Simulation summary

Crystal, Symmetry, Case, Method, Remark, Result
added Rh atom in a-HfO₂, -, "defect charge -1, energetically preferred site of each cell, arithmetic mean over cells", r²SCAN, this method missed its lab check; a learned potential made the glass, distance from Rh to its nearest atom 2.04 Å
Rh_i in a-SiCN:H ([H] = 39 at.%), -, "defect charge +3, energetically preferred site of each cell, arithmetic mean over cells", r²SCAN, this method missed its lab check; the glass is a bond-switching model, distance from Rh to its nearest atom 1.57 Å
"Rh interstitial in hydrogenated amorphous silicon nitride (a-SiN:H, 20 at.% H)", -, "defect charge +2, energetically preferred site of each cell, arithmetic mean over cells", r²SCAN, this method missed its lab check; the glass is a bond-switching model; the guest binds to a flaw of the glass in some cells, distance from Rh to its nearest atom 1.61 Å
Ta, Im-3m, "Rh on Ta's site at the 1/2⟨111⟩ screw dislocation, Burgers vector 1/2⟨111⟩, line along ⟨111⟩, one defect per 8.5 Å of line", GGA-PBEsol, -, distance from Rh to its nearest atom (at the core) 2.75 Å; Löwdin charge of Rh (at the core) 0.26 e; distance of its best site from the core's centre 5.8 Å; excess Voronoi volume of its best site in the clean core -0.3 %
added Rh atom in a-SiO₂, -, "defect charge +3, energetically preferred site of each cell, arithmetic mean over cells", r²SCAN, this method missed its lab check; a learned potential made the glass, distance from Rh to its nearest atom 1.91 Å
an extra Rh atom in amorphous Al2O3, -, "charge -1, mean over cells' lowest sites", r²SCAN, this method missed its lab check; a learned potential made the glass, distance from Rh to its nearest atom 2.10 Å
Al, Fm-3m, "Rh on Al's site at the 1/2⟨110⟩ edge dislocation, Burgers vector 1/2⟨110⟩, line along ⟨112⟩, glide plane (111), one defect per 9.8 Å of line", GGA-PBEsol, -, distance from Rh to its nearest atom (at the core) 2.6 Å; Löwdin charge of Rh (at the core) 0.29 e; distance of its best site from the core's centre 3.6 Å; excess Voronoi volume of its best site in the clean core -2.0 %